DFT results

Task: estimate the DFT (r2SCAN) result for the cobalt aluminum silicide CoAl6Si2 (#189).
Answer: ρλ along the worst axis 28.4 ×10⁻¹⁶ Ω m²